Formula & Symmetry & Method & Remark & Calculated smallest direct band-gap energy E$_{g}$,dir [eV] & measured \\
\hline
NaSi & C2/c & HSE06 hybrid DFT & - & 1.77 & - \\
NaAlO$_{2}$ & P4$_{1}$2$_{1}$2 & r2SCAN meta-GGA & - & 4.42 & - \\
ordered SrBr$_{1.5}$Cl$_{0.5}$ & Pn$\bar{3}$m & HSE06 hybrid DFT & - & 5.62 & - \\
2H-AuAlO2 & P63/mmc & HSE06 hybrid DFT & - & 2.59 & - \\
cubic Cs$_{3}$AlF$_{6}$ & Fm$\bar{3}$m & r2SCAN meta-GGA & - & 7.39 & - \\
CsRb2BN2 & P42/mnm & HSE06 hybrid DFT & - & 2.40 & - \\
PrZr$_{2}$F$_{11}$ & Ibam & HSE06 hybrid DFT & 4f levels left out & 8.33 & - \\
Cd2GeO4 & Cmcm & r2SCAN meta-GGA & - & 1.73 & - \\
calcium ferrite-type NaScTiO$_{4}$ & - & HSE06 hybrid DFT & - & 4.25 & - \\
La$_{2}$Hf$_{2}$O$_{7}$ pyrochlore & - & HSE06 hybrid DFT & - & 5.98 & - \\
perovskite KMgF3 & Pm-3m & r2SCAN meta-GGA & - & 8.61 & - \\
LaOF & F-43m & HSE06 hybrid DFT & - & 6.73 & - \\
ordered Ga$_{0.8}$Al$_{0.2}$As & Cmc2$_{1}$ & HSE06 hybrid DFT & - & 1.75 & Ga0.8Al0.2As (alloy, F-43m): band gap = 1.7 eV (film, host layers of quantum well solar cell) \\
Sn$_{2}$SiO$_{4}$ & Ima2 & HSE06 hybrid DFT & - & 3.56 & - \\
Mg$_{2}$SCl$_{2}$ & R$\bar{3}$m & HSE06 hybrid DFT & - & 5.34 & - \\
Cu$_{2}$HfBr$_{6}$ & R$\bar{3}$ & HSE06 hybrid DFT & - & 3.31 & - \\
TlBiSb$_{2}$O$_{8}$ & C2 & HSE06 hybrid DFT & - & 2.71 & - \\
Cd$_{2}$Zr$_{3}$Se$_{8}$ & R$\bar{3}$m & r2SCAN+rVV10 & - & 0.19 & - \\
TlInCl6 & P312 & HSE06 hybrid DFT & - & 3.66 & - \\
NaCaAcCl$_{6}$ & P3 & HSE06 hybrid DFT & - & 6.49 & - \\
rock-salt CoO & - & r2SCAN+U & - & 3.13 & - \\
Tl$_{3}$TaTeS$_{3}$ & R3m & r2SCAN+rVV10 & - & 1.90 & - \\
Cs2AgSbCl6 & R-3m & HSE06 hybrid DFT & - & 3.15 & - \\
MgTeO$_{4}$ & P2/c & HSE06 hybrid DFT & - & 3.76 & - \\